Relaxed structures from a DFT study of Ir on Si's site at the 90° Shockley partial in Si (Fd-3m)

They can include metastable forms and reference structures, such as a clean host or a free molecule. Learned potentials proposed many of the starting structures, and made any amorphous part.

The defect in the dipole's cell (IrSi575, net moment 1 μB), relaxed in r2SCAN:
576
Lattice="18.8433 -18.9121 -0.0004 21.0148 18.9121 -0.0003 0 0 15.3992" pbc="T T T"
Si 23.085 -12.991 0.046
Si 18.675 -12.2 0.043
Si 25.257 -12.157 0.035
Si 11.925 -9.869 0.037
Si 18.641 -9.84 -0.002
Si 14.166 -9.059 0.003
Si 9.705 -5.793 0.049
Si 30.729 5.66 0.045
Si 26.252 9.055 -0.001
Si 28.494 9.848 0.034
Si 15.168 12.173 0.036
Si 21.753 12.212 0.042
Si 17.34 13.007 0.045
Si 21.011 -16.152 0.108
Si 16.57 -15.346 0.101
Si 16.46 -12.987 0.054
Si 7.475 -6.662 0.054
Si 9.695 -3.376 0.07
Si 31.776 -2.881 0.135
Si 5.068 -2.751 0.113
Si 35.377 2.762 0.124
Si 8.648 2.897 0.129
Ir 30.673 3.324 0.136
Si 4.343 3.568 0.105
Si 32.942 6.629 0.061
Si 23.968 12.998 0.051
Si 17.241 15.361 0.105
Si 23.87 15.358 0.098
Si 19.42 16.163 0.108
Si 37.951 -0.392 0.201
Si 2.483 0.402 0.201
Si 4.74 -0.394 0.266
Si 35.698 0.407 0.272
Si 31.333 -0.606 0.547
Si 9.09 0.618 0.534
Si 29.055 -0.602 1.409
Si 11.36 0.628 1.422
Si 15.742 -0.396 1.686
Si 22.412 -0.385 1.745
Si 18.004 0.396 1.747
Si 24.675 0.406 1.68
Si 26.37 -5.92 1.837
Si 26.431 -3.581 1.795
Si 13.148 -3.477 1.822
Si 19.9 -3.54 1.821
Si 28.642 -2.887 1.776
Si 15.448 -2.743 1.815
Si 22.136 -2.734 1.809
Si 18.282 2.745 1.81
Si 24.968 2.75 1.806
Si 11.776 2.91 1.782
Si 27.275 3.488 1.799
Si 13.99 3.597 1.798
Si 20.517 3.552 1.82
Si 14.052 5.936 1.838
Si 15.299 -9.836 1.933
Si 21.949 -9.843 1.916
Si 28.52 -9.795 1.861
Si 17.53 -9.052 1.918
Si 24.144 -9.035 1.904
Si 30.738 -6.783 1.856
Si 17.561 -6.69 1.874
Si 24.165 -6.691 1.861
Si 13.084 -5.859 1.879
Si 19.793 -5.899 1.863
Si 20.628 5.911 1.862
Si 27.334 5.86 1.874
Si 29.603 6.589 1.945
Si 16.258 6.706 1.861
Si 22.861 6.701 1.871
Si 9.686 6.8 1.857
Si 29.616 9.01 1.948
Si 16.28 9.05 1.904
Si 22.896 9.064 1.916
Si 11.904 9.812 1.861
Si 25.129 9.846 1.929
Si 18.476 9.857 1.915
Si 17.704 -16.141 2.036
Si 19.9 -15.348 2.026
Si 13.104 -13.015 1.992
Si 19.789 -12.993 1.975
Si 15.328 -12.204 1.975
Si 21.986 -12.197 1.964
Si 10.815 -9.036 1.96
Si 10.826 -6.628 1.961
Si 32.918 -5.979 1.968
Si 6.319 -5.891 1.984
Si 32.86 -3.648 2.043
Si 6.245 -3.518 2.025
Si 34.988 -2.754 2.041
Si 8.466 -2.652 2.031
Si 32.027 2.712 1.977
Si 5.44 2.768 2.041
Si 7.568 3.661 2.041
Si 7.508 5.993 1.967
Si 18.44 12.212 1.963
Si 25.105 12.217 1.97
Si 20.638 13.004 1.973
Si 20.535 15.359 2.025
Si 22.732 16.152 2.031
Si 1.413 -0.4 2.12
Si 39.02 0.41 2.121
Si 34.243 3.532 2.056
Si 34.628 -0.406 2.216
Si 5.806 0.42 2.214
Si 8.086 -0.313 2.393
Si 32.356 0.354 2.386
Si 12.373 -0.306 3.417
Si 28.05 0.323 3.407
Si 25.755 -0.391 3.581
Si 14.667 0.406 3.586
Si 29.65 -3.736 3.726
Si 16.552 -3.539 3.746
Si 23.204 -3.526 3.738
Si 18.813 -2.75 3.742
Si 25.426 -2.734 3.712
Si 12.024 -2.649 3.739
Si 19.081 -0.398 3.678
Si 21.337 0.41 3.677
Si 14.995 2.75 3.714
Si 28.404 2.665 3.716
Si 21.607 2.761 3.739
Si 17.217 3.541 3.738
Si 23.87 3.549 3.74
Si 10.772 3.758 3.732
Si 18.641 -9.839 3.849
Si 25.227 -9.822 3.834
Si 20.856 -9.046 3.836
Si 27.424 -9.045 3.788
Si 14.198 -6.668 3.809
Si 20.886 -6.687 3.793
Si 27.427 -6.724 3.767
Si 29.645 -6.043 3.768
Si 16.453 -5.901 3.794
Si 23.1 -5.883 3.781
Si 17.322 5.898 3.781
Si 23.97 5.911 3.79
Si 10.779 6.064 3.77
Si 12.998 6.742 3.768
Si 19.536 6.702 3.791
Si 26.225 6.675 3.804
Si 13.001 9.063 3.788
Si 19.569 9.061 3.835
Si 26.255 9.054 3.848
Si 15.198 9.838 3.835
Si 21.785 9.852 3.846
Si 16.463 -12.986 3.906
Si 23.085 -12.991 3.896
Si 18.677 -12.199 3.895
Si 25.257 -12.156 3.885
Si 11.932 -9.852 3.886
Si 14.17 -9.048 3.852
Si 7.477 -6.667 3.9
Si 9.706 -5.794 3.898
Si 9.695 -3.376 3.919
Si 30.737 3.388 3.882
Si 30.721 5.794 3.897
Si 32.952 6.663 3.905
Si 28.499 9.841 3.877
Si 15.168 12.172 3.887
Si 21.753 12.212 3.892
Si 17.341 13.005 3.895
Si 23.969 12.998 3.901
Si 23.871 15.358 3.948
Si 21.011 -16.152 3.96
Si 16.582 -15.344 3.961
Si 31.776 -2.874 3.974
Si 5.068 -2.751 3.963
Si 35.395 2.757 3.991
Si 8.647 2.896 3.978
Si 4.344 3.568 3.956
Si 17.243 15.358 3.956
Si 19.421 16.162 3.959
Si 4.74 -0.394 4.116
Si 37.951 -0.394 4.053
Si 2.483 0.402 4.052
Si 35.696 0.401 4.122
Si 31.339 -0.592 4.375
Si 9.09 0.618 4.384
Si 29.066 -0.608 5.264
Si 11.36 0.628 5.272
Si 15.743 -0.395 5.535
Si 24.678 0.408 5.531
Si 26.435 -3.58 5.645
Si 28.65 -2.891 5.627
Si 22.415 -0.383 5.595
Si 18.005 0.396 5.596
Si 11.775 2.91 5.631
Si 13.988 3.598 5.647
Si 28.521 -9.795 5.711
Si 30.737 -6.782 5.705
Si 17.56 -6.69 5.724
Si 24.167 -6.69 5.711
Si 13.085 -5.855 5.729
Si 19.793 -5.898 5.713
Si 26.372 -5.919 5.687
Si 13.148 -3.474 5.672
Si 19.901 -3.539 5.671
Si 15.448 -2.741 5.665
Si 22.137 -2.733 5.659
Si 18.284 2.746 5.658
Si 24.977 2.753 5.657
Si 27.282 3.484 5.657
Si 20.52 3.552 5.668
Si 14.052 5.937 5.688
Si 20.629 5.912 5.711
Si 27.34 5.863 5.724
Si 16.257 6.707 5.711
Si 22.863 6.701 5.72
Si 9.686 6.8 5.707
Si 11.903 9.813 5.711
Si 13.094 -13.015 5.838
Si 19.79 -12.992 5.826
Si 15.321 -12.208 5.824
Si 21.987 -12.196 5.815
Si 15.296 -9.837 5.782
Si 21.949 -9.842 5.767
Si 17.528 -9.053 5.768
Si 10.815 -9.027 5.811
Si 24.145 -9.034 5.754
Si 10.828 -6.623 5.812
Si 32.914 -5.974 5.815
Si 6.32 -5.893 5.832
Si 7.509 5.993 5.817
Si 29.598 6.626 5.809
Si 29.611 9.03 5.81
Si 16.279 9.051 5.755
Si 22.898 9.064 5.765
Si 25.13 9.847 5.778
Si 18.476 9.857 5.765
Si 18.44 12.211 5.814
Si 25.106 12.217 5.819
Si 20.638 13.004 5.823
Si 17.709 -16.141 5.893
Si 19.903 -15.347 5.88
Si 32.854 -3.64 5.891
Si 6.246 -3.519 5.873
Si 34.986 -2.756 5.891
Si 8.466 -2.652 5.881
Si 31.967 2.661 5.874
Si 5.44 2.767 5.891
Si 34.187 3.526 5.881
Si 7.568 3.661 5.891
Si 20.534 15.36 5.876
Si 22.732 16.152 5.881
Si 1.413 -0.4 5.971
Si 39.02 0.41 5.972
Si 34.622 -0.41 6.067
Si 5.806 0.42 6.065
Si 8.086 -0.313 6.243
Si 32.342 0.328 6.243
Si 12.373 -0.305 7.266
Si 28.05 0.319 7.26
Si 25.754 -0.392 7.431
Si 14.666 0.406 7.435
Si 19.081 -0.398 7.527
Si 21.337 0.41 7.525
Si 27.423 -9.046 7.638
Si 20.886 -6.688 7.643
Si 27.426 -6.725 7.617
Si 29.645 -6.046 7.619
Si 16.452 -5.901 7.643
Si 23.1 -5.884 7.631
Si 29.651 -3.74 7.58
Si 16.551 -3.538 7.596
Si 23.204 -3.527 7.587
Si 18.813 -2.75 7.592
Si 25.427 -2.735 7.562
Si 12.024 -2.647 7.589
Si 28.399 2.66 7.581
Si 14.994 2.75 7.563
Si 21.607 2.762 7.588
Si 17.215 3.541 7.585
Si 23.871 3.549 7.587
Si 10.773 3.758 7.582
Si 17.322 5.898 7.63
Si 23.97 5.912 7.639
Si 10.779 6.064 7.62
Si 12.998 6.743 7.618
Si 19.536 6.703 7.64
Si 13 9.064 7.638
Si 23.086 -12.991 7.746
Si 18.673 -12.201 7.744
Si 25.258 -12.156 7.735
Si 11.93 -9.85 7.736
Si 18.64 -9.841 7.698
Si 25.227 -9.822 7.684
Si 14.169 -9.048 7.702
Si 20.855 -9.047 7.686
Si 14.198 -6.668 7.659
Si 9.706 -5.79 7.749
Si 30.719 5.796 7.748
Si 26.225 6.676 7.653
Si 19.569 9.061 7.685
Si 26.255 9.057 7.698
Si 15.196 9.841 7.684
Si 21.785 9.853 7.695
Si 28.494 9.856 7.733
Si 15.166 12.176 7.736
Si 21.753 12.213 7.741
Si 17.34 13.005 7.745
Si 21.013 -16.152 7.812
Si 16.556 -15.348 7.804
Si 16.457 -12.988 7.755
Si 7.475 -6.658 7.753
Si 9.696 -3.374 7.769
Si 31.777 -2.879 7.831
Si 5.069 -2.753 7.813
Si 35.357 2.759 7.823
Si 8.648 2.897 7.828
Si 30.728 3.383 7.772
Si 4.345 3.568 7.807
Si 32.95 6.663 7.757
Si 23.969 12.999 7.75
Si 17.24 15.357 7.806
Si 23.87 15.358 7.798
Si 19.417 16.163 7.808
Si 37.945 -0.392 7.902
Si 2.483 0.402 7.902
Si 4.74 -0.396 7.966
Si 35.686 0.404 7.971
Si 31.334 -0.6 8.236
Si 9.09 0.618 8.234
Si 29.061 -0.612 9.118
Si 11.36 0.628 9.122
Si 15.742 -0.396 9.385
Si 22.413 -0.384 9.443
Si 18.003 0.396 9.444
Si 24.675 0.407 9.381
Si 26.371 -5.92 9.537
Si 26.433 -3.582 9.496
Si 13.148 -3.475 9.522
Si 19.9 -3.54 9.52
Si 28.648 -2.893 9.479
Si 15.448 -2.741 9.514
Si 22.136 -2.733 9.508
Si 18.278 2.745 9.505
Si 24.969 2.752 9.508
Si 11.776 2.91 9.481
Si 27.271 3.484 9.514
Si 13.99 3.598 9.497
Si 20.512 3.553 9.512
Si 14.052 5.937 9.538
Si 15.295 -9.838 9.632
Si 21.948 -9.843 9.616
Si 28.521 -9.794 9.561
Si 17.527 -9.054 9.618
Si 24.144 -9.035 9.604
Si 30.738 -6.78 9.557
Si 17.56 -6.691 9.573
Si 24.166 -6.691 9.561
Si 13.084 -5.855 9.579
Si 19.793 -5.899 9.563
Si 20.627 5.912 9.559
Si 27.336 5.864 9.576
Si 16.257 6.707 9.56
Si 22.861 6.703 9.568
Si 9.687 6.801 9.557
Si 16.279 9.052 9.603
Si 22.896 9.066 9.614
Si 11.904 9.814 9.562
Si 25.129 9.848 9.627
Si 18.476 9.858 9.615
Si 17.694 -16.142 9.736
Si 19.893 -15.349 9.727
Si 13.091 -13.015 9.69
Si 19.788 -12.993 9.674
Si 15.319 -12.209 9.673
Si 21.986 -12.197 9.664
Si 10.814 -9.028 9.662
Si 10.827 -6.624 9.662
Si 32.915 -5.973 9.668
Si 6.32 -5.892 9.686
Si 32.854 -3.64 9.747
Si 6.246 -3.518 9.726
Si 34.986 -2.754 9.741
Si 8.466 -2.652 9.732
Si 5.442 2.768 9.741
Si 34.178 3.526 9.736
Si 7.57 3.661 9.741
Si 7.509 5.993 9.667
Si 29.594 6.629 9.66
Si 29.609 9.031 9.659
Si 18.439 12.213 9.665
Si 25.106 12.218 9.669
Si 20.638 13.005 9.673
Si 20.532 15.361 9.725
Si 22.73 16.153 9.731
Si 1.409 -0.399 9.82
Si 39.015 0.411 9.821
Si 31.957 2.664 9.758
Si 34.618 -0.408 9.919
Si 5.808 0.42 9.914
Si 8.087 -0.313 10.094
Si 32.337 0.328 10.101
Si 12.373 -0.306 11.117
Si 28.045 0.319 11.112
Si 25.751 -0.393 11.282
Si 14.667 0.405 11.285
Si 29.654 -3.732 11.432
Si 16.55 -3.54 11.445
Si 23.202 -3.528 11.437
Si 18.811 -2.751 11.441
Si 25.424 -2.737 11.412
Si 12.024 -2.649 11.44
Si 19.079 -0.399 11.376
Si 21.333 0.409 11.374
Si 14.996 2.75 11.414
Si 28.386 2.661 11.438
Si 21.592 2.761 11.432
Si 17.217 3.541 11.436
Si 23.846 3.552 11.426
Si 10.774 3.758 11.432
Si 18.639 -9.842 11.548
Si 25.228 -9.821 11.534
Si 20.854 -9.047 11.536
Si 27.425 -9.043 11.488
Si 14.197 -6.669 11.509
Si 20.885 -6.689 11.492
Si 27.428 -6.722 11.467
Si 29.647 -6.04 11.471
Si 16.452 -5.902 11.493
Si 23.099 -5.884 11.48
Si 17.322 5.898 11.48
Si 23.965 5.913 11.488
Si 10.78 6.064 11.47
Si 12.998 6.743 11.468
Si 19.536 6.702 11.49
Si 26.22 6.679 11.502
Si 13.001 9.063 11.488
Si 19.569 9.061 11.534
Si 26.252 9.057 11.548
Si 15.198 9.839 11.534
Si 21.784 9.853 11.545
Si 16.458 -12.989 11.604
Si 23.086 -12.99 11.595
Si 18.673 -12.202 11.593
Si 25.258 -12.155 11.585
Si 11.93 -9.854 11.587
Si 14.168 -9.05 11.553
Si 7.476 -6.665 11.607
Si 9.705 -5.794 11.6
Si 9.695 -3.376 11.62
Si 30.713 5.799 11.598
Si 32.948 6.66 11.61
Si 28.496 9.844 11.588
Si 15.168 12.173 11.586
Si 21.752 12.213 11.591
Si 17.34 13.008 11.597
Si 23.968 12.998 11.6
Si 23.87 15.358 11.647
Si 21.011 -16.152 11.657
Si 16.554 -15.348 11.655
Si 31.779 -2.866 11.686
Si 5.067 -2.751 11.662
Si 2.483 0.403 11.75
Si 35.354 2.759 11.673
Si 8.649 2.897 11.678
Si 30.712 3.395 11.659
Si 4.343 3.569 11.654
Si 17.238 15.362 11.659
Si 19.417 16.164 11.659
Si 4.74 -0.394 11.815
Si 37.943 -0.391 11.753
Si 35.684 0.405 11.822
Si 31.333 -0.582 12.1
Si 9.09 0.618 12.084
Si 29.056 -0.606 12.973
Si 11.36 0.628 12.972
Si 15.742 -0.397 13.235
Si 24.667 0.403 13.229
Si 26.432 -3.581 13.346
Si 28.646 -2.891 13.331
Si 22.407 -0.388 13.293
Si 18.004 0.395 13.295
Si 24.93 2.749 13.344
Si 11.776 2.91 13.331
Si 27.214 3.484 13.34
Si 13.99 3.597 13.347
Si 28.521 -9.795 13.411
Si 30.738 -6.782 13.407
Si 17.559 -6.692 13.423
Si 24.165 -6.691 13.41
Si 13.083 -5.86 13.43
Si 19.792 -5.9 13.412
Si 26.37 -5.92 13.387
Si 13.147 -3.477 13.372
Si 19.898 -3.541 13.37
Si 15.447 -2.743 13.364
Si 22.133 -2.736 13.358
Si 18.282 2.745 13.358
Si 20.517 3.552 13.368
Si 14.053 5.936 13.388
Si 20.627 5.911 13.41
Si 27.327 5.859 13.422
Si 16.258 6.706 13.41
Si 22.86 6.702 13.42
Si 9.686 6.8 13.407
Si 11.904 9.813 13.411
Si 13.095 -13.019 13.541
Si 19.789 -12.993 13.524
Si 15.322 -12.209 13.522
Si 21.986 -12.197 13.513
Si 15.295 -9.839 13.481
Si 21.949 -9.843 13.465
Si 17.527 -9.055 13.468
Si 10.812 -9.039 13.514
Si 24.144 -9.035 13.453
Si 10.826 -6.63 13.513
Si 32.916 -5.975 13.516
Si 6.318 -5.891 13.535
Si 7.509 5.993 13.516
Si 29.596 6.591 13.526
Si 29.611 9.011 13.519
Si 16.28 9.05 13.453
Si 22.896 9.065 13.465
Si 25.128 9.848 13.478
Si 18.476 9.857 13.465
Si 18.44 12.212 13.513
Si 25.105 12.218 13.519
Si 20.638 13.005 13.522
Si 17.702 -16.141 13.582
Si 19.898 -15.348 13.574
Si 32.855 -3.643 13.596
Si 6.245 -3.518 13.574
Si 8.466 -2.652 13.581
Si 34.981 -2.745 13.594
Si 5.44 2.768 13.59
Si 34.179 3.523 13.595
Si 7.568 3.661 13.59
Si 20.534 15.36 13.574
Si 22.732 16.152 13.58
Si 1.412 -0.4 13.668
Si 39.02 0.411 13.669
Si 31.919 2.722 13.692
Si 34.611 -0.392 13.775
Si 5.806 0.42 13.764
Si 8.087 -0.313 13.943
Si 32.323 0.354 13.974
Si 12.373 -0.306 14.966
Si 28.04 0.34 14.954
Si 25.749 -0.391 15.13
Si 14.667 0.405 15.135
Si 19.08 -0.399 15.227
Si 21.335 0.409 15.226
Si 28.383 2.704 15.224
Si 27.423 -9.046 15.338
Si 20.885 -6.688 15.342
Si 27.426 -6.726 15.317
Si 29.644 -6.046 15.319
Si 16.45 -5.905 15.343
Si 23.099 -5.884 15.33
Si 29.65 -3.741 15.282
Si 16.549 -3.541 15.296
Si 23.201 -3.527 15.286
Si 18.811 -2.751 15.291
Si 25.422 -2.735 15.261
Si 12.024 -2.649 15.289
Si 14.996 2.75 15.264
Si 21.601 2.761 15.29
Si 17.218 3.541 15.287
Si 23.861 3.55 15.29
Si 10.773 3.758 15.282
Si 17.322 5.898 15.33
Si 23.966 5.912 15.339
Si 10.78 6.064 15.32
Si 12.998 6.743 15.317
Si 19.536 6.701 15.341
Si 13.001 9.063 15.338
Si 25.227 -9.822 15.383
Si 20.855 -9.047 15.385
Si 14.195 -6.674 15.359
Si 26.221 6.676 15.353
Si 19.569 9.06 15.384
Si 15.198 9.839 15.383
Si 21.785 9.852 15.395
